Ti2WAl2C4 (R-3m) was studied in DFT-r2SCAN, where its net magnetic moment μ equals 0.0 μB per atom.

Within DFT-r2SCAN, La3Ta2N6 (I4/mmm) is found to have a net magnetic moment μ of 0.0 μB per atom.

Y5Cl (P-3m1) was studied in DFT-r2SCAN (remark: the magnetic order is undecided), where its net magnetic moment μ equals 0.0 μB per atom.

tetragonal hafnium dihydride was studied in DFT-r2SCAN, where its net magnetic moment μ equals 0.0 μB per atom.

Within DFT-r2SCAN, LaPdGa2 (Cmcm) is found to have a net magnetic moment μ of 0.0 μB per atom.

HoYCl6 (F222) was studied in r2SCAN+rVV10 (remark: 4f moments left out), where its net magnetic moment μ equals 0.0 μB per atom.

Within DFT-PBE, K2Zr3Se6 (C2/m) is found to have a net magnetic moment μ of 0.0 μB per atom.

Within DFT-r2SCAN, Ba2PtGe3 (P6/mmm) is found to have a net magnetic moment μ of 0.0 μB per atom.

UWO6 (P4) was studied in r2SCAN+D4, where its net magnetic moment μ equals 0.0 μB per atom.

PbSiO4 (I41/amd) was studied in DFT-r2SCAN, where its net magnetic moment μ equals 0.0 μB per atom.

KIr2Si2 (I4/mmm) was studied in DFT-r2SCAN, where its net magnetic moment μ equals 0.0 μB per atom.

L12 La3In was studied in DFT-PBE, where its net magnetic moment μ equals 0.0 μB per atom.

La3Mg3Ni2Au (Pnma) was studied in DFT-r2SCAN, where its net magnetic moment μ equals 0.0 μB per atom.

LaZrGe (I4/mmm) was studied in r2SCAN+rVV10, where its net magnetic moment μ equals 0.5 μB per atom.

Within r2SCAN+rVV10, Sc2CBr2 (R-3m) is found to have a net magnetic moment μ of 0.0 μB per atom.

Within r2SCAN+rVV10, TlSbF8 (P21) is found to have a net magnetic moment μ of 0.0 μB per atom.

Within DFT-r2SCAN, LaPd2In (P63/mmc) is found to have a net magnetic moment μ of 0.0 μB per atom.

PdZnP (Pnma) was studied in DFT-r2SCAN, where its net magnetic moment μ equals 0.0 μB per atom.

WO3 (Pnma) was studied in r2SCAN+rVV10, where its net magnetic moment μ equals 0.0 μB per atom.

Cs3ScICl5 (C2/c) was studied in r2SCAN+rVV10, where its net magnetic moment μ equals 0.0 μB per atom.

RbGaH2 (Pnma) was studied in DFT-r2SCAN, where its net magnetic moment μ equals 0.0 μB per atom.

Ni2GeTe (P3m1) was studied in DFT-r2SCAN, where its net magnetic moment μ equals 0.0 μB per atom.

aluminum orthoborate (AlBO3) (C2/c) was studied in DFT-r2SCAN, where its net magnetic moment μ equals 0.0 μB per atom.

Zr2TlPbP (P3m1) was studied in r2SCAN+rVV10, where its net magnetic moment μ equals 0.0 μB per atom.